DFT results

Compound  Space group  Theory  Result
Au6Mn  P4/mmm, no. 123  r2SCAN  maximum sphere-projected spin moment 4.31 μB
GdNa9Si4S12  C2, no. 5  r2SCAN  number of 5d electrons per gadolinium atom in filled states 1.7; number of 4f electrons per gadolinium atom in filled states 7.1; occupied Gd 4f band center relative to the valence band maximum -4.74 eV; number of 3p electrons per silicon atom in filled states 2.3; number of 3p electrons per sulfur atom in filled states 4.9; occupied S 3p band center relative to the valence band maximum -1.99 eV
Y3C2Sb  P63/mmc, no. 194  r2SCAN  mean Y Bader volume 15.0 Å3; mean C Bader volume 20.2 Å3; mean Sb Bader volume 36.9 Å3
LaPS4  P21/m, no. 11  r2SCAN+rVV10 shifted to the HSE06 gap  n(589 nm) at 36° from c 2.42; refractive index along the b axis at 589 nm 2.46; real part of the refractive index at 589 nm with the electric field 46° off the a axis 2.65
C20H14S2  P-1  r2SCAN+rVV10 shifted to the HSE06 gap  RI (long-wavelength limit) 1.91; electronic part of the relative permittivity (ε_el) 3.64; index of refraction at 589 nm 1.99; long-wavelength refractive-index anisotropy 0.246; birefringence at 589 nm 0.320; V-number 13
Pd2NaGe2  I4/mmm, no. 139  r2SCAN  number of 4d electrons per palladium atom in filled states 9.3; occupied Pd 4d band center relative to the Fermi level -3.63 eV; number of 4s electrons per germanium atom in filled states 1.5; occupied Ge 4s band center relative to the Fermi level -8.94 eV; number of 4p electrons per germanium atom in filled states 2.8; occupied Ge 4p band center relative to the Fermi level -3.42 eV
cubic cesium manganese chloride  -  HSE06  calculated smallest valence-to-conduction band separation at the same k-point 5.51 eV
AlNi5As2  Immm, no. 71  r2SCAN  formation energy from the elements -0.32 eV atom⁻¹